DFT results

Compound; System; Theory; Remark; Result
the reaction HCOOH* → COOH* + H* on Rh(111) precovered with 9.9 CO per nm²; 1.01 nm² cell; RPBE//rev-vdW-DF2; the reactant is unbound in this method, so this means little; activation barrier from the adsorbed reactant 1.42 eV
the reaction Ru(C6H6)(chd)* → Ru(cyclo[CCHCHCHCHCH])(chd)* + H* on Ru(0001) precovered with 1.3 C6H6 per nm²; 1.59 nm² cell, chd: 1,3-cyclohexadiene; r2SCAN+rVV10//rev-vdW-DF2; "the same calculation in rev-vdW-DF2 missed its lab check on clean surfaces' barriers; the barrier may be too high, as the path starts above the reactants' lowest state"; "activation barrier from the adsorbed reactant 0.66 eV; reverse activation barrier from the separately adsorbed products 3.25 eV"